## Ga2V3O8 (space group #15)
DFT-HSE06 results
remark: without scattering by spins
a-axis lattice thermal conductivity at 300 K (BTE, HSE06): 21.96 W/m-K
lattice thermal conductivity along the b axis at 300 K from the Boltzmann transport equation with HSE06: 14.57 W/m-K
c-axis lattice thermal conductivity at 300 K from the Boltzmann transport equation with HSE06: 22.87 W/m-K
mean phonon thermal conductivity κ_ph at 300 K for isotopically pure material (Boltzmann transport, HSE06): 19.89 W/m-K
lattice thermal conductivity (LTC) along the highest-LTC direction, HSE06-BTE, 300 K: 23.30 W/m-K

## Zn2TaN3 (space group #36)
DFT-HSE06 results
a-axis lattice thermal conductivity at 300 K (BTE, HSE06): 20.47 W/m-K
lattice thermal conductivity along the b axis at 300 K from the Boltzmann transport equation with HSE06: 21.12 W/m-K
c-axis lattice thermal conductivity at 300 K from the Boltzmann transport equation with HSE06: 24.10 W/m-K
thermal-conductivity-weighted median phonon mean free path at 300 K from HSE06 BTE calculations: 115.6 nm
mean phonon thermal conductivity κ_ph at 300 K for isotopically pure material (Boltzmann transport, HSE06): 22.80 W/m-K
fraction of the scattering of heat-carrying phonons arising from four-phonon (4ph) processes in an HSE06 Boltzmann transport calculation at 300 K: 6.4 %